{"formula": "amorphous InZnO_x (In/Zn = 1/5)", "case": "O atom (bonded to 1 In and 3 Zn; 3.01 Å from the defect) at an O vacancy holding one H (charge +1; as H on metal; the missing O was bonded to 1 In and 3 Zn; nearest metals In at 2.0 Å, Zn at 2.1 Å, Zn at 2.3 Å, Zn at 3.1 Å and Zn at 3.2 Å)", "xc": "r2SCAN meta-GGA", "remark": "such values missed their lab check; a learned potential made the glass", "C_Q (e²qQ/h) of ¹⁷O [MHz]": -1.68, "electric-field-gradient (EFG) asymmetry η": 0.79}